Computed values

When a (100)-oriented surface of Fe3Al4 [I4/mmm] (7.4 Å thin film) is calculated with DFT (r2SCAN) (remark: doubtful), the workfunction is 3.94 eV.
We ran DFT (r2SCAN) on a (110)-oriented surface of Y5ScAl4 [P4/mmm] (7.5 Å thin film) and found that its workfunction is 3.51 eV.
We ran WC on a (101)-oriented surface of Mg4HfAg5 [P4/mmm] (6.3 Å thin film) and found that its workfunction is 3.40 eV.
We ran DFT (r2SCAN) on a (100)-oriented surface of Nb2Pd [I4/mcm] (12.6 Å thin film) and found that its workfunction is 4.07 eV.
We ran DFT (LDA) on a (11-20)-oriented surface of Hf3ZrCN2 [R3m] (6.4 Å thin film) and found that its workfunction is 3.07 eV.
When a (100)-oriented surface of YScAs [P4/nmm] (4.1 Å thin film) is calculated with MS-PBEl, the workfunction is 3.28 eV.
When a (110) film of MoP (about 8 Å thick, with As for the outermost P) is calculated with HSE12, the workfunction is 4.46 eV.
When a film with its surfaces parallel to the (10-11) planes of RuRh (~9 Å thick ({20-21} of the parent hexagonal lattice), outermost Rh replaced by Ni) is calculated with HISS, the workfunction is 4.70 eV.
When a film with its surfaces parallel to the (001) planes of La2Au4Ag3 (about 7 Å thick, orientation given in the ordered crystal's axes, with platinum in place of the outermost gold) is calculated with DFT (LDA), the workfunction is 4.24 eV.
When the (100) surface of MoIr2 [Pnma] (4.8 Å film) is calculated with r2SCAN+SOC, the workfunction is 4.94 eV.
We ran MS-B86bl on the (101) surface of Sr4SnP [P4/mmm] (4.4 Å film) and found that its workfunction is 2.04 eV.
When a (001)-oriented surface of Ti3Ni [Cmcm] (4.1 Å thin film) is calculated with hybrid DFT (HSE06), the workfunction is 3.88 eV.
We ran DFT (PBEsol) on the (110) surface of VNi2Zn [P4/mmm] (3.6 Å film) and found that its workfunction is 4.53 eV.
We ran DFT (PBEsol) on a (10-10)-oriented surface of LaScPt2Ge2 [P-3m1] (7.6 Å thin film) and found that its workfunction is 4.65 eV.
When a film with its surfaces parallel to the (110) planes of Zr4NbPd3 (around 7 Å in thickness) is calculated with DFT (r2SCAN), the workfunction is 4.01 eV.
We ran DFT (r2SCAN) on a (001)-oriented surface of bct Sn [I4/mmm] (21.9 Å thin film) and found that its workfunction is 4.23 eV. When Sn (I41/amd) is measured, the work function is 4.38 eV (average of many determinations).
When a (110)-oriented surface of ScZrPtPd [F-43m] (9.3 Å thin film) is calculated with r2SCAN+SOC, the workfunction is 3.66 eV.
We ran DFT (PBEsol) on the (110) surface of IrCoGe2 [Fm-3m] (6.3 Å film) and found that its workfunction is 4.80 eV.
We ran WC on the (110) surface of TiNi4 [I4/m] (11.9 Å film) and found that its workfunction is 4.29 eV.
When a (110)-oriented surface of Ir2InGa [P4/mmm] (8.4 Å thin film) is calculated with DFT (PBEsol), the workfunction is 4.88 eV.
We ran DFT (PBEsol) on a (101)-oriented surface of Ta3Nb2Au [P4/mmm] (12.6 Å thin film) and found that its workfunction is 3.68 eV.
We ran DFT (PBEsol) on a (100)-oriented surface of Sr2CuO2ClI [I4mm] (7.9 Å thin film) and found that its workfunction is 4.23 eV.
When a (100)-oriented surface of Au4Cu [I4/m] (12.8 Å thin film) is calculated with DFT (r2SCAN), the workfunction is 4.95 eV.
We ran DFT (r2SCAN) on the (010) surface of BaAs3 [P21/c] (3.9 Å film) and found that its workfunction is 3.91 eV.
We ran HISS on a (11-20)-oriented surface of HfTi2MoN4 [P-3m1] (7.3 Å thin film) and found that its workfunction is 3.37 eV.
When Bi substituting for Se (next to 2 Ge and 1 Sn) in a sheet of SnGeSe2 (1 in 16) is calculated with DFT (LDA) (remark: doubtful), the workfunction is 4.42 eV.
We ran BLYP on the (110) surface of Pd2NiTe4 [C2/m] (7.6 Å film) and found that its workfunction is 4.44 eV.
We ran r2SCAN+SOC on a (11-20)-oriented surface of Ti4C3Bi [R-3m] (7.9 Å thin film) and found that its workfunction is 3.66 eV.
When a freestanding sheet of TiMnS4 [P2/m] (number of layers: 2) is calculated with BEEF-vdW, the workfunction is 6.06 eV.
We ran DFT (PBEsol) on a (101)-oriented surface of Au2Zn2In [I4/mmm] (10.7 Å thin film) and found that its workfunction is 4.34 eV.
When a (100)-oriented surface of Ti3Co [Imm2] (8.6 Å thin film) is calculated with hybrid DFT (HSE06), the workfunction is 3.42 eV.
When the (11-20) surface of MgTi2C [R3m] (7.7 Å film) is calculated with DFT (r2SCAN), the workfunction is 3.38 eV.